DFT results

With r²SCAN ΔSCF on r²SCAN+rVV10 geometries, we obtain for a Si atom (in C8H21N2Si; bonded to H and 2 N, and to O of the surface) of reacted SiH2(NEt2)2 (split into C8H21N2Si (on O) and H (on Mo)) on Mo(110), with half a layer of O in threefold hollows (2×1) (coverage 0.55 per nm²) (remark: not checked against measurements; other products may be lower) a core-level Si 2p3/2 binding-energy shift (relative to Si bonded to 2 H and 2 N in gaseous SiH2(NEt2)2, after adding the adsorbate-free surface's work function) of 0.22 eV, an initial-state part of the Si 2p3/2 shift (relative to Si bonded to 2 H and 2 N in gaseous SiH2(NEt2)2, after adding the adsorbate-free surface's work function) of 1.87 eV and a final-state (screening) part of the Si 2p3/2 shift (relative to Si bonded to 2 H and 2 N in gaseous SiH2(NEt2)2, after adding the adsorbate-free surface's work function) of -1.65 eV.
With harmonic transition-state theory on RPBE//rev-vdW-DF2, we obtain for I loss from adsorbed AlI3 to give AlI2* and I* on the Al/Ir termination of IrAl(110) after preadsorption of 9.8 F atoms nm⁻² (1.02 nm² cell) (remark: the surface itself rearranges; the layer rearranges into a higher form than its reference, and a lower one may exist; an adsorbate has partly split; it may split as it lands; a ligand has nearly left the adsorbed molecule; the layer has a lower arrangement that the search missed; the barrier may be too high, as the path starts above the reactants' lowest state; the saddle has no imaginary mode on a rigid slab; the search may have missed a lower arrangement of the layer; may include a further rebuilding of the surface; may be too fast, as any rise to the separated fragments isn't counted) a log10 of the rate constant of the forward reaction in s⁻¹ at 200 °C of 9.2, a log10 of the rate constant of the forward reaction in s⁻¹ at 300 °C of 9.7 and a log10 of the rate constant of the forward reaction in s⁻¹ at 400 °C of 10.0.